Simulation summary

HSE12s+SOC predicts that trigonal calcium lanthanum palladium arsenide CaLaPd₂As₂ (P-3m1) (+2.4% uniaxial strain along [11-20]) has a density of states N(E) averaged over approximately E_F ± 0.2 eV of 0.224 states/eV per atom and a uniaxial stress σ (positive in tension) of 2.612 GPa.
optB86b-vdW gives tetragonal Ti₂PtRe intermetallic (P4/mmm) a density of states N(E) averaged over approximately E_F ± 0.2 eV of 0.661 states/eV per atom and an average Fermi velocity of 3.910 10⁵ m/s.
revTPSS predicts that orthorhombic MoCuNi₂ intermetallic (Pmm2) has a density of states N(E) averaged over approximately E_F ± 0.2 eV of 1.006 states/eV per atom and an average Fermi velocity of 2.686 10⁵ m/s.
SG4 gives tetragonal CaLa₂SbN (P4/mmm) a density of states N(E) averaged over approximately E_F ± 0.2 eV of 0.627 states/eV per atom.
v2-sregTM gives tetragonal ScTiAu₂ intermetallic (P4/mmm) a density of states N(E) averaged over approximately E_F ± 0.2 eV of 0.800 states/eV per atom, an average Fermi velocity of 3.943 10⁵ m/s, a degree of spin polarisation around E_F of 18.89 % and a largest local magnetic moment (spin contribution) of 0.859 μB.
DFT (PBEsol) predicts that AgCo7 (P4/mmm) (remark: doubtful: two programs disagree under PBEsol) has a density of states N(E) averaged over approximately E_F ± 0.2 eV of 1.139 states/eV per atom and a degree of spin polarisation around E_F of -73.15 %.
OFR2 gives cubic Ni₇Ag intermetallic (Fm-3m) a density of states N(E) averaged over approximately E_F ± 0.2 eV of 1.348 states/eV per atom, a degree of spin polarisation around E_F of -76.19 % and a largest local magnetic moment (spin contribution) of 0.642 μB.
DFT-LDA predicts that TiHfNiAu (P4mm) (on the lattice of TiTaNiAu) has a density of states N(E) averaged over approximately E_F ± 0.2 eV of 0.625 states/eV per atom and an average Fermi velocity of 3.456 10⁵ m/s.
vdW-DF3-opt2 predicts that trigonal strontium lanthanum platinum arsenide SrLaPt₂As₂ (P-3m1) has a density of states N(E) averaged over approximately E_F ± 0.2 eV of 0.354 states/eV per atom.
HSEsol gives tetragonal ZrNbRe₂ intermetallic (P4/mmm) (+2.25% shear strain between [100] and [001]) a density of states N(E) averaged over approximately E_F ± 0.2 eV of 0.471 states/eV per atom, an average Fermi velocity of 6.312 10⁵ m/s, an elastic strain energy of 2.228 meV per atom and a shear stress component of 2.069 GPa.
r2SCAN meta-GGA predicts that orthorhombic molybdenum cobalt boride Mo₂CoB₂ (Immm) (-0.5% biaxial strain in the (001) plane) has a density of states N(E) averaged over approximately E_F ± 0.2 eV of 0.520 states/eV per atom, an elastic strain energy of 1.074 meV per atom and a mean in-plane normal stress in the tension-positive convention of -3.398 GPa.
AM05 gives TiAu2Cu (P4/mmm) a density of states N(E) averaged over approximately E_F ± 0.2 eV of 0.731 states/eV per atom, an average Fermi velocity of 4.427 10⁵ m/s and a largest local magnetic moment (spin contribution) of 0.000 μB.
HSE06 hybrid DFT predicts that Au2AgIn (I4/mmm) has a density of states N(E) averaged over approximately E_F ± 0.2 eV of 0.255 states/eV per atom and an average Fermi velocity of 14.67 10⁵ m/s.
HISS gives monoclinic ordered Zr₀.₅Ti₀.₅Si (P2₁/m) a density of states N(E) averaged over approximately E_F ± 0.2 eV of 0.184 states/eV per atom.
vdW-DF3-opt1 gives HfZr2S3Te3 (Cm) a density of states N(E) averaged over approximately E_F ± 0.2 eV of 0.184 states/eV per atom.
r²SCAN+SOC gives tetragonal PdNi₂Ga intermetallic (P4/mmm) a density of states N(E) averaged over approximately E_F ± 0.2 eV of 0.634 states/eV per atom, a largest local magnetic moment (spin contribution) of 0.461 μB and a largest orbital moment magnitude on any atom of 0.031 μB.
rev-vdW-DF2 predicts that tetragonal mercury rhodium nickel carbide HgRh₂NiC (P4/mmm) has a density of states N(E) averaged over approximately E_F ± 0.2 eV of 0.328 states/eV per atom.
DFT (PBEsol) predicts that rhombohedral Mg₂IrCu₃ intermetallic (R-3m) has a density of states N(E) averaged over approximately E_F ± 0.2 eV of 0.432 states/eV per atom, a Voigt–Reuss–Hill shear modulus of 55.37 GPa, a Young's modulus E in the Hill approximation of 145.7 GPa, a single-crystal elastic constant C11 of 209.8 GPa, a single-crystal elastic constant C12 of 83.70 GPa and a single-crystal elastic constant C13 of 90.92 GPa.
r2SCAN meta-GGA predicts that hexagonal HfZrCSb (P6₃mc) has a density of states N(E) averaged over approximately E_F ± 0.2 eV of 0.471 states/eV per atom.
r2SCAN meta-GGA predicts that trigonal AuPbBi intermetallic (P3m1) (on the lattice of AuSnBi) has a density of states N(E) averaged over approximately E_F ± 0.2 eV of 0.463 states/eV per atom and an average Fermi velocity of 10.92 10⁵ m/s.
DFT (PBEsol) gives Pd3CuIn2 (P4/mmm) a density of states N(E) averaged over approximately E_F ± 0.2 eV of 0.387 states/eV per atom, a single-crystal elastic constant C11 of 140.8 GPa, a single-crystal elastic constant C12 of 152.9 GPa, a single-crystal elastic constant C13 of 155.5 GPa, a single-crystal elastic constant C33 of 162.8 GPa and a single-crystal elastic constant C44 of 61.39 GPa.
r²SCAN-L gives AuIn2 (Fm-3m) (-0.5% biaxial strain in the (110) plane) a density of states N(E) averaged over approximately E_F ± 0.2 eV of 0.355 states/eV per atom, an average Fermi velocity of 11.51 10⁵ m/s, an elastic strain energy of 0.129 meV per atom and a mean in-plane normal stress in the tension-positive convention of -0.164 GPa.
DFT (PBEsol) gives orthorhombic titanium indium carbide Ti₃InC (Cmmm) (on the lattice of Ti3InN) a density of states N(E) averaged over approximately E_F ± 0.2 eV of 0.548 states/eV per atom.
MS-B86bl predicts that tetragonal HfTiZnIn intermetallic (P4mm) (-1.2% biaxial strain in the (001) plane) has a density of states N(E) averaged over approximately E_F ± 0.2 eV of 0.944 states/eV per atom, an average Fermi velocity of 2.851 10⁵ m/s, an elastic strain energy of 1.646 meV per atom and a mean in-plane normal stress in the tension-positive convention of -1.655 GPa.